DFT results

We ran DFT (PBEsol) on a (11-20) slab of trigonal MoWN2 [No. 156] (8.7 Å thick film) and found that its surface energy is 1.53 J/m2.

When a (001) slab of orthorhombic Sc2YN3 [No. 63] (7.0 Å thick film) is calculated with DFT (PBE), the surface energy is 1.00 J/m2.

We ran rigid-ion Morse (force field) on the (010) surface of Zn2SiO4 [Pbam] (9.4 Å film) and found that its surface energy is 1.62 J/m2.

When a (010) slab of monoclinic SnIn [No. 12] (6.8 Å thick film) is calculated with WC (remark: doubtful: it includes the strain energy of another functional's geometry), the surface energy is 0.44 J/m2.

When the (10-10) surface of delta′-NbN [P63/mmc] (10.3 Å film) is calculated with DFT (PBE), the surface energy is 2.22 J/m2.

When a (010) slab of orthorhombic AlMn2Y2Sb [No. 38] (3.9 Å thick film) is calculated with DFT (PBEsol), the surface energy is 1.40 J/m2.

When a (001) slab of monoclinic ZrNF [No. 14] (7.9 Å thick film) is calculated with DFT (PBEsol), the surface energy is 2.09 J/m2.

We ran BLYP on a (11-20) slab of rhombohedral GeTe (10.4 Å thick film) (remark: doubtful: it includes the strain energy of another functional's geometry) and found that its surface energy is 0.05 J/m2.

We ran WC on the (100) surface of Cu3SbSe4 [I-42m] (14.1 Å film) (remark: doubtful: it includes the strain energy of another functional's geometry) and found that its surface energy is 0.84 J/m2.

We ran DFT (PBE) on a (010) slab of orthorhombic TaGeSi [No. 43] (8.7 Å thick film) (remark: doubtful: it includes the strain energy of another functional's geometry) and found that its surface energy is 1.79 J/m2.

When the (010) surface of InGaAlP3 [Imm2] (7.9 Å film) is calculated with r2SCAN+rVV10 (remark: doubtful: it includes the strain energy of another functional's geometry), the surface energy is 0.99 J/m2.

We ran DFT (r2SCAN) on a (010) slab of orthorhombic SnSiO4 [No. 65] (9.6 Å thick film) and found that its surface energy is 1.52 J/m2.

We ran PBE+D3(BJ) on a (100) slab of tetragonal BiCuOTe [No. 129] (8.0 Å thick film) (remark: doubtful: it includes the strain energy of another functional's geometry) and found that its surface energy is 0.67 J/m2.

We ran DFT (r2SCAN) on a (100) slab of tetragonal MgNa4Te2Cl2 [No. 139] (8.8 Å thick film) and found that its surface energy is 0.19 J/m2.

We ran PET-OMAD-S (machine-learned potential) on a (11-20) slab of rhombohedral SnPbTe3 [No. 160] (4.3 Å thick film) and found that its surface energy is 0.27 J/m2.

We ran DFT (PBEsol) on a (110) slab of zincblende ZnS [No. 216] (3.8 Å thick film) and found that its surface energy is 0.44 J/m2.

When a (010) slab of monoclinic NiPtRu2 [No. 8] (6.6 Å thick film) is calculated with MACE-MPA-0 (machine-learned potential), the surface energy is 2.44 J/m2.

We ran PET-OMAD-S (machine-learned potential) on a (110) slab of NaCl-type SrTe (14.0 Å thick film) and found that its surface energy is 0.61 J/m2.

When a (110) slab of tetragonal Co3Mn [No. 123] (3.9 Å thick film) is calculated with DFT (PBEsol), the surface energy is 2.53 J/m2.

We ran DFT (PBE) on a (100) slab of orthorhombic NiFeB2 [No. 31] (9.2 Å thick film) (remark: doubtful) and found that its surface energy is 2.98 J/m2.

We ran RPBE on the (010) surface of BiSeI [Pnma] (4.2 Å film) (remark: doubtful: it includes the strain energy of another functional's geometry) and found that its surface energy is -0.02 J/m2.

When the (100) surface of In3PAs2 [C2] (6.3 Å film) is calculated with SevenNet-l3i5+D3(BJ) (machine-learned potential), the surface energy is 0.73 J/m2.

We ran DFT (PBE) on the (10-10) surface of NbCo3 [P63/mmc] (9.0 Å film) and found that its surface energy is 2.78 J/m2.

We ran PBE+D3 on a (001) slab of tetragonal MgH2 (12.0 Å thick film) (remark: doubtful: it includes the strain energy of another functional's geometry) and found that its surface energy is 0.93 J/m2.

We ran MACE-MPA-0 (machine-learned potential) on a (010) slab of orthorhombic AuPd2Mn3 [No. 65] (18.1 Å thick film) and found that its surface energy is 1.38 J/m2.

We ran DFT (PBE) on a (001) slab of monoclinic TiHfO4 [No. 13] (10.2 Å thick film) and found that its surface energy is 1.06 J/m2.

When the (010) surface of PtNiGeSi [P21/m] (7.1 Å film) is calculated with PW91 (remark: doubtful: it includes the strain energy of another functional's geometry), the surface energy is 1.38 J/m2.

When a (11-20) slab of rhombohedral Zn3Mg2S5 [No. 160] (7.7 Å thick film) is calculated with WC (remark: doubtful: it includes the strain energy of another functional's geometry), the surface energy is 0.57 J/m2.

When the (010) surface of Ba2Sn [Pnma] (11.1 Å film) is calculated with DFT (PBEsol), the surface energy is 0.51 J/m2.

When a (010) slab of monoclinic FeSbS [No. 14] (8.8 Å thick film) is calculated with DFT-LDA (remark: doubtful: it includes the strain energy of another functional's geometry), the surface energy is 1.54 J/m2.

We ran DFT (PBE) on a (001) slab of rocksalt HfN (9.0 Å thick film) (remark: doubtful: it includes the strain energy of another functional's geometry) and found that its surface energy is 1.45 J/m2.

We ran DFT-LDA on the (001) surface of rutile HfO2 [P42/mnm] (8.1 Å film) (remark: doubtful: it includes the strain energy of another functional's geometry) and found that its surface energy is 2.35 J/m2.